Q: What does LDA+SOC give for LaGa3 [Pm-3m]?
A: The density of states within about 0.4 eV of the Fermi level is 0.514 states/eV per atom.

Task: estimate the SevenNet-l3i5+D3(BJ) (machine-learned potential) result for Li2MgSb2O7 [I4/mmm].
Answer: formation energy -1.74 eV per atom

Q: What does PBEsol give for HfZr2SnO8 [I-4]?
A: The density is 7.524 g/cm³, the mean distance to the nearest neighbour is 2.035 Å, the lattice constant a is 5.067 Å, the lattice constant c is 10.45 Å and the mean distance from the Sn site to its 4 nearest neighbours is 1.987 Å.

Q: What does PBE+U give for MnZn7O8 [P3m1]?
A: The lattice constant a is 6.613 Å and the lattice constant c is 5.331 Å.